With r2SCAN on HSE06 geometries, we obtain for a phosphorus–scandium defect pair (P_Si–Sc_Si) in 4H-SiC (4H polytype, charge +1, spin 1/2, on the quasi-cubic site of Si and the quasi-cubic site of Si, about C1 symmetry, nucleus: Si with 4 C at 1.87 to 1.88 Å, 1.87 Å from the atom with the most spin) a Voronoi spin population of the atom of -0.001 electrons.

Calculations on a magnesium–tungsten defect pair (Mg_Hf–W_Hf) in HfZrO4 (space group Pc) (polar orthorhombic phase, Hf and Zr in alternate (001) planes, charge -1, spin 1/2, about C1 symmetry, nucleus: O with 2 Zr at 2.13 to 2.22 Å, 1 W at 2.15 Å and 1 Mg at 2.16 Å, 2.15 Å from the atom with the most spin) with r2SCAN on HSE06 geometries yield a Voronoi spin population of the atom of 0.033 electrons.

Calculations on a manganese–hydrogen defect pair (Mn_Ga–H_i) in GaN (charge +1, spin 2, about Cs symmetry, nucleus: Mn with 4 N at 1.89 to 2.43 Å, 1 H at 1.94 Å and 2 Ga at 2.72 Å, part of the defect and with the most spin) with PBEsol on HSE06 geometries yield a Voronoi spin population of the atom of 3.388 electrons.

Calculations on a tantalum–hydrogen defect pair (Ta_Zr–H_i) in monoclinic ZrO2 (space group P21/c) (charge +1, spin 1/2, about C1 symmetry, nucleus: Zr with 7 O at 2.05 to 2.26 Å, 3.54 Å from the atom with the most spin) with HSE06 (remark: this charge is never the stable one) yield a Voronoi spin population of the atom of 0.006 electrons, a local s-channel spin population (PAW-sphere projection) of 0.002 electrons and a d-projected spin magnetization within the atom's PAW sphere of 0.005 electrons.